Calculated properties

KBiSe<sub>2</sub> (R3m), neutral Se monovacancy (site 1 of 2), 28-atom host supercell by DFT (r2SCAN) → mean outward NN displacement Δr around the defect -0.038 Å, maximum change in position of a host atom 0.220 Å